Task: estimate the r2SCAN+rVV10 result for a surface Si atom (bonded to 3 Ge, and to C of the adsorbate; 0.4 Å below the adsorbate-free surface's top heavy atom) beside reacted GaEt3 (split into C4H10Ga (on Ge) and C2H5 (on Si)) on uncovered (100) face of Si0.5Ge0.5, reconstructed into asymmetric dimers with primitive (2×2) periodicity (adsorption density 0.82 nm⁻²) (remark: one random arrangement of the alloy; other products may be lower).
Answer: shortest bond length Si-Ge 2.40 Å, longest bond length Si-Ge 2.44 Å and bond length Si-C (to the adsorbate) 1.89 Å